DFT results

At the r2SCAN+D3(BJ) level, Mo₂W₂S₇Te [P3m1, trigonal] shows a lattice constant a of 3.211 Å and a lattice constant c of 25.17 Å.

At the PBE+D3(BJ) level, vanadium at the titanium position in Sn₂TiS₆ [P-3m1, trigonal] (1 out of 4) shows a lattice constant a of 3.570 Å, a lattice constant c of 17.13 Å, a mean distance from the doped site to its 6 nearest neighbours of 2.422 Å and a change in volume per atom of -0.942 %.

According to DFT (PBEsol), the Cd_In defect in AlInO₂ [P6₃/mmc, hexagonal] (1 out of 8) has a lattice constant a of 2.898 Å, a lattice constant c of 12.89 Å, a mean distance from the doped site to its 2 nearest neighbours of 2.316 Å and a change in volume per atom of 0.107 %.

At the DFT (PBE) level, the Sb_Sn defect in SnSi₇ [R3, rhombohedral] (1 out of 4) shows a lattice constant a of 9.727 Å, a lattice constant c of 5.831 Å, a mean distance from the doped site to its 4 nearest neighbours of 2.644 Å and a change in volume per atom of -0.002 %.

At the DFT (PBE) level, InAuTe₂ [R3m, rhombohedral] shows a lattice constant a of 4.623 Å, a lattice constant c of 22.41 Å, a density of 6.809 g/cm³, a mean distance to the nearest neighbour of 2.784 Å and a shortest distance between two atoms of 2.696 Å.

At the DFT (PBEsol) level, the F_C defect in Hf₂CH [R-3m, rhombohedral] (1 out of 7) shows a lattice constant a of 3.256 Å, a lattice constant c of 15.73 Å, a mean distance from the doped site to its 6 nearest neighbours of 2.351 Å and a change in volume per atom of 0.079 %.

According to DFT (PBE), Ti substituting for Hf (site 4 of 5) in Hf5NbCN5 [P3m1] (1 in 15) has a lattice constant a of 3.208 Å, a lattice constant c of 15.68 Å, a mean distance from the doped site to its 6 nearest neighbours of 2.254 Å and a change in volume per atom of -0.839 %.

At the PBE+D3(BJ) level, Bi substituting for Sn (site 1 of 2) in Sn3GeSe8 [P-3m1] (1 in 9) shows a lattice constant a of 3.813 Å, a lattice constant c of 23.34 Å, a mean distance from the doped site to its 6 nearest neighbours of 2.856 Å and a change in volume per atom of -0.257 %.